α-Al2O3 (space group R-3c, No. 167), carbon-on-aluminum substitution, net charge +3, near-C3 geometry, strictly C1 | RPBE at r²SCAN's lattice | average distance between the defect C atom and 3 neighboring O atoms 1.305 Å